With PET-OMat-S (machine-learned potential), we obtain for trigonal Cd6S2Se3Te (P3m1, No. 156) a formation energy of -0.59 eV/atom.
With HSE06+D3, we obtain for rhombohedral HfZr3F8 (hafnium zirconium fluoride) (R3m, No. 160) a computed band gap of 2.38 eV.
With PBEsol+DMFT, we obtain for trigonal Zr2Nb2VN5 (zirconium niobium vanadium nitride) (P3m1, No. 156) (in the Ta2Nb2VN5 lattice) a largest lasting moment of a d shell in the paramagnet of 0.089 μB, a largest instantaneous moment of a d shell of 1.678 μB and a mass enhancement of the quasiparticles of 1.059.
With SCAN+rVV10, we obtain for rhombohedral GaAl3SbAs3 (R3m, No. 160) a volume of 24.1 Å³/atom.
Calculations on TiNiCuAl (F-43m) (+1% biaxial strain in the (001) plane) with vdW-DF-C09 yield a computed band gap of 0.00 eV.
With HSE06, we obtain for orthorhombic Li2PbGeSe2S2 (Fmm2, No. 42) a lattice constant a of 9.315 Å, a lattice constant b of 9.572 Å, a lattice constant c of 8.007 Å, a density of 4.799 g/cm³ and a mean distance to the nearest neighbour of 2.432 Å.
Calculations on orthorhombic MoWSi4 (molybdenum tungsten silicide) (Cmmm, No. 65) (in the MoWGe4 lattice) with HSE06 (remark: without LO-TO splitting) yield a highest zone-center phonon of 386 cm-1.
Calculations on tetragonal TaNb2Pd3 intermetallic (P4/mmm, No. 123) with GGA-PBEsol yield a formation energy of -0.33 eV/atom.